DFT results

| formula | symmetry | theory | conduction-band effective mass [mₑ] |
|---|---|---|---|
| SrIn2S4 | I422 | MVS | 0.32 |
| tetragonal Pb2Cd2SnS5 | I4mm, no. 107 | GAM | 0.40 |